Simulation summary

At the r2SCAN level, TaNi5 (F-43m) shows a lowest zone-centre optic mode frequency (negative when imaginary) of 105.4 cm-1.
At the MACE-MPA-0 (machine-learned potential) level, ZrTi2N3 (R32) shows a C44 of 116.4 GPa, a ν (Hill average) of 0.245, a longitudinal sound speed in the polycrystalline material of 8.669 km/s, a polycrystalline transverse sound velocity of 5.038 km/s and an elastic-constant Debye temperature TD of 762.5 K.
At the TASK level, Ga8NP7 (P-4m2) shows a calculated Eg^dir of 1.488 eV.
At the r²SCAN+SOC level, BaSr3Cl4Br4 (I4mm) shows an enthalpy of formation of -2.7 eV per atom.
At the r2SCAN level, CaSrSb (I4/mmm) (remark: doubtful: differences from other cells or methods may come from unequal k-meshes, smearings or other settings) shows a direction-averaged CLTE at 300 K of 21.15 10⁻⁶/K, a linear thermal expansion coefficient perpendicular to the c axis at 300 K of 27.63 10⁻⁶/K, a linear thermal expansivity along c at 300 K of 8.195 10⁻⁶/K and a Grüneisen parameter at 300 K of 1.702.
At the PBE0 level, Lu2Al2GaN5 (R-3m) (remark: without LO-TO splitting) shows a highest-frequency Γ mode without LO–TO splitting of 740 cm-1.
At the r2SCAN level, Ti2ZnPb (P4/mmm) shows a density of 8.629 g cm⁻³, an avg. NN distance rNN of 2.902 Å, an a of 4.104 Å, a unit cell dimension c of 4.208 Å and an average Pb-site bond length (12 nearest neighbors) of 2.927 Å.
At the PBEsol level, Sr2PdZnN (P4/mmm) shows an incompressibility of 61 GPa.